Computed values

| crystal | space group | case | functional | remark | result |
|---|---|---|---|---|---|
| wurtzite aluminum nitride | P6_3mc, no. 186 | substitutional Ag impurity at the Al site (Ag_Al), net spin 3 μB at charge +1 and 2 μB at charge 0 | DFT-HSE06 | - | (0/+) charge transition level above the VBM 1.01 eV; donor ionization energy (0/+) 4.58 eV |
| wurtzite GaN | P63mc | Mn on Ga's site next to Si on Ga's site, in its lowest form at each charge | DFT-HSE06 | not checked against measurements | (0/+) charge transition level above the VBM 1.23 eV; pressure coefficient of the (+1/0) transition level relative to the valence band maximum 14 meV/GPa; d[EC − ε(+1/0)]/dP 24 meV/GPa |
| rhombohedral yttrium oxyfluoride | - | substitutional Pt impurity at the Y site (Pt_Y) | DD-RSH-CAM | spin-orbit coupling matters here, and is left out; less sure for a partly filled d or f shell; the host's gap may be too wide | acceptor ionization energy (−/0) 3.08 eV; (−/0) charge transition level below the CBM 5.45 eV |
| ordered GeSe0.25S0.75 | P-1, no. 2 | substitutional B impurity at the Ge site (B_Ge), an ordered alloy, on the 2i site with 2 S + 1 Se neighbours at a mean 2.47 Å | G0W0@r2SCAN + r2SCAN+rVV10 relaxation energies | a lower state may be missing; not converged with the cell's size; not checked against measurements | (−/+) charge transition level above the VBM 1.20 eV |
| diamond-cubic Ge | Fd-3m | Bi on Ge's site next to S on Ge's site, net spin 0 μB at charge +1 and 1 μB at charge 0 | DFT-HSE06 | it has rearranged away from the named sites; one charge is never the lowest (negative U) | (0/+) charge transition level above the VBM 0.71 eV; donor ionization energy (0/+) 0.08 eV |
| clausthalite (lead selenide) | - | substitutional Ir impurity at the Pb site (Ir_Pb) | r2SCAN+rVV10 with HSE06 band edges + a hydrogenic model with r2SCAN's band mass | spin-orbit coupling matters here, and is left out; less sure for a partly filled d or f shell; this method missed its lab check | (0/+) charge transition level above the VBM 0.72 eV; donor ionization energy (0/+) 0.00 eV |
| zircon-type hafnium silicate | - | pair made of a substitutional La impurity at the Hf site and Si on the Hf site (La_Hf–Si_Hf), in its lowest form at each charge | DFT-HSE06 | not checked against measurements | (2−/−) charge transition level above the VBM 5.42 eV; pressure coefficient of the (-1/-2) transition level relative to the valence band maximum 76 meV/GPa; d[EC − ε(-1/-2)]/dP -52 meV/GPa |
| excess Ni atom in non-crystalline Zn2SiO4 | - | mean over cells' lowest sites | r2SCAN+rVV10 on r2SCAN geometries | not checked against measurements; a learned potential made the glass | (+/2+) charge transition level above the VBM 2.06 eV |
| cristobalite-like germanium diselenide | I-42d, no. 122 | substitutional Be impurity at the Ge site (Be_Ge) | DFT-HSE06 | the host's gap may be too narrow | (2−/0) charge transition level above the VBM 1.12 eV; (2−/0) charge transition level below the CBM 1.33 eV |
| hafnia | P4_2/nmc, no. 137 | substitutional Co impurity at the Hf site (Co_Hf) | DD-RSH-CAM | less sure for a partly filled d or f shell; a charge may not be stable; this method missed its lab check | (4−/3−) charge transition level above the VBM 7.23 eV; (4−/3−) charge transition level below the CBM 0.12 eV |
| rutile germania | P4_2/mnm, no. 136 | substitutional Ru impurity at the Ge site (Ru_Ge), net spin 3 μB at charge +1 and 2 μB at charge 0 | DFT-HSE06 | - | (0/+) charge transition level above the VBM 0.89 eV; donor ionization energy (0/+) 2.88 eV |
| ordered Ga0.875Al0.125As | F-43m, no. 216 | substitutional H impurity at the As site (H_As), an ordered alloy, on the 16e site with 4 Ga neighbours at a mean 2.46 Å | G0W0@r2SCAN + r2SCAN relaxation energies | spin-orbit coupling matters here, and is left out; not converged with the cell's size; not checked against measurements | (2−/0) charge transition level above the VBM 1.27 eV |